Calculated properties

tetragonal AlInP$_2$ (P$\bar{4}$m2, no. 115), Ni atom occupying an Al lattice site by r²SCAN -> distance from the Ni atom to its nearest neighbour, P (charge 0) 2.27 Å, displacement of the Ni atom from the lattice site (charge 0) 0.01 Å, distance from the Ni atom to its nearest neighbour, P (charge -1) 2.30 Å, displacement of the Ni atom from the lattice site (charge -1) 0.15 Å, distance from the Ni atom to its nearest neighbour, P (charge -2) 2.25 Å, displacement of the Ni atom from the lattice site (charge -2) 0.00 Å